Calculated properties

Compound & Symmetry & Case & experiment & Theory & Remark & Result \\
\hline
AuTe2I & Pmma & -1.6% uniaxial strain along [010] & - & DFT (r2SCAN) & doubtful & density of states within about 0.2 eV of the Fermi energy 0.085 states/eV per atom \\
MoPt2Si3 & Pmc21 & +1% biaxial strain in the (001) plane & - & PET-OMAD-S (machine-learned potential) & - & E_strained − E_unstrained 3.419 meV/atom; ⟨σ∥⟩ (tension positive) 3.679 GPa \\
open-framework Si (Si24) & Cmcm & -3.6% uniaxial strain along [010] & unstrained Si (Si24, orthorhombic, Cmcm): band gap = 1.3 eV (direct, approximate value) & HSE06@PBE & - & calculated Eg 0.8 eV \\
LiScCoF6 & P42nm & - & - & PBE+U & - & largest on-site spin moment 2.800 μB \\